DFT results

crystal & system & method & remark & binding energy (positive if bound) relative to 3 separate atoms of interstitial H 5.0 Å into the Al0.25Ga0.75N (Fermi level at the VBM of GaN) [eV] \\
\hline
a Ga vacancy with added 3 H near the interface of pseudomorphic Al0.25Ga0.75N on GaN(0001) & 4.2 Å into the Al0.25Ga0.75N from interface 1, the Ga face, (0001), of GaN against Al0.25Ga0.75N & hybrid DFT (HSE06) & one site in one model; the defect moves or rebonds away from this site; not checked against measurements & 3.33 \\